## orthorhombic Sc3VN4 (Cmmm, orthorhombic)
HSE06 results
remark: doubtful: the run may have ended in a false, metastable or unconverged electronic or spin state
calculated energy band gap: 0.00 eV

## tetragonal RbLiCl2 (P4/nmm, tetragonal), +1.6% uniaxial strain along [001]
HSE06 results
calculated energy band gap: 6.03 eV